Simulation summary

Task: estimate the DFT (PBE) result for the (100) surface plane of Ag2CuSn intermetallic (Pmn21, orthorhombic) (9.2 Å thick) (remark: doubtful: it includes the strain energy of another functional's geometry).
Answer: surface energy 0.5 J/m2

Task: estimate the HSE03 result for an O_i^{0} center in orthorhombic La2Ti2O7 (Cmc21, orthorhombic) (supercell of 44 atoms).
Answer: theoretical widest gap near the Fermi level 4.266 eV and theoretical gap between filled and empty levels 4.266 eV
Measurements on undoped La2Ti2O7 (monoclinic perovskite, P21) find a band gap of 3.8 eV.

Q: What does PET-OMat-S (machine-learned potential) give for a Cl_S center in Pb2SSe (R-3m, rhombohedral) (sublattice concentration 1/7)?
A: The substitution energy is -0.8 eV.

Q: What does PET-MAD-S 1.6 (machine-learned potential) give for TlBiSeTe (R3m, rhombohedral)?
A: The elastic constant C44 is 22.46 GPa.